Computed values

Mo2As3 (C2/m) / GGA-PBEsol / formation energy -0.32 eV per atom
InPd2Mg3 (P4/mmm, tetragonal) / r²SCAN / formation energy -0.55 eV per atom
ZrPd2Cu (Pmmn) / r²SCAN / formation energy -0.62 eV per atom
AlZnBaSi2 (I-4m2, tetragonal) / MACE-MPA-0 (machine-learned potential) (remark: doubtful: it relaxed to a cell whose proportions differ from the given one's by over 8%) / formation energy -0.27 eV per atom
Au2RbPSe4 (I222, orthorhombic) / GGA-PBEsol / formation energy -0.32 eV per atom
Mg2Cu4SiGeSe8 (Amm2, orthorhombic) / PET-OMAD-S+D3(BJ) (machine-learned potential) / formation energy -0.44 eV per atom
Rb4TeSSe4 (Cm, monoclinic) / WC (remark: doubtful: it includes the strain energy of another functional's geometry) / formation energy -0.78 eV per atom
Hg2Ba4As3P (Cm, monoclinic) / r²SCAN / formation energy -1.06 eV per atom